First-principles data

r2SCAN+rVV10 gives the reaction O-Sb(OEt)2* + Sb(SiMe3)3 → O-Sb(OEt)(Sb(SiMe3)2)* + SiMe3(OEt) (ligand swap with a co-reactant; following O-H* + Sb(OEt)3 → O-Sb(OEt)2* + EtOH; the grafted Sb is bonded to one O of the surface) on alpha-cristobalite SiO2 (101) surface, single silanol coverage 4.9 /nm² (1.63 nm² cell) (remark: not checked against measurements) an activation barrier (from the adsorbed state) of 1.25 eV, a transition-state energy (relative to the separated reactants) of 0.36 eV and a reverse barrier (from the adsorbed products) of 0.95 eV.
rev-vdW-DF2//r2SCAN+rVV10 predicts that the etch step (*Ge)(*GeH)GeCl2 → the surface without it + GeCl2(g) (GeCl2 leaving; once the site has reacted with 1 HCl) on Ge(110) surface with each topmost Ge atom bonded to one H atom (1.36 nm² cell) (remark: r2SCAN+rVV10 missed its lab check on barriers) has an activation barrier of 0.70 eV and a reverse barrier (from the adsorbed products) of 0.72 eV.